Simulation summary

compound & space group & system & functional & remark & result \\
\hline
InAlN2 & - & (11-20) film, about 8 Å thick (on the ordered crystal's own axes), with Sc for the outermost In & PBE & - & computed band gap E$_{g}$ 1.81 eV \\
GeBiSbTe₄ & R3m & ultrathin sheet, 1 monolayer & SCAN & doubtful & EA 4.38 eV \\
HfWO4 & - & (010) film, about 10 Å thick ({110} on the underlying tetragonal axes), with Se for the outermost O & r2SCAN & - & E$_{vac}$ − E$_{F}$ 4.13 eV \\
Hg2Mg3S4Se & R3m & (11-20) surface, 4.1 Å film & HSE06 & - & computed band gap E$_{g}$ 2.98 eV \\
CdFSbSr & No. 129 & - & PBEsol & - & V/N 22.9 Å³/atom \\
In2GaPAs2 & P3m1 & - & HSE06+D3(BJ) & - & computed max. energy gap near E$_{F}$ 0.520 eV; computed E$_{LUMO}$ − E$_{HOMO}$ 0.520 eV \\
C$_{3}$Hf$_{4}$N$_{2}$Nb & No. 44 & (010) surface plane, 6.8 Å thin film & PBEsol & - & E$_{vac}$ − E$_{F}$ 3.08 eV \\
BrOV & No. 59 & - & r²SCAN+rVV10 & doubtful: it includes the strain energy of another functional's geometry & heat of formation -2.10 eV per atom \\